r²SCAN run on ScMg2CSb (P4/mmm) finished: interband ε2 (0.5 eV) = 4.7, interband ε2 (0.75 eV) = 5.5, interband ε2 (1 eV) = 5.8, interband ε2 (1.25 eV) = 9.6, interband ε2 (1.5 eV) = 14, interband ε2 (2 eV) = 16
r²SCAN run on HoNi4B (holmium nickel boride) (P6/mmm) finished: electrons per atom (filled shells, Ho 5d) = 2.3, band centre from the Fermi level (filled shells, Ho 5d) = -3.07 eV, electrons per atom (filled shells, Ni 3d) = 8.8, band centre from the Fermi level (filled shells, Ni 3d) = -2.18 eV, electrons per atom (filled shells, B 2p) = 2.7, band centre from the Fermi level (filled shells, B 2p) = -4.57 eV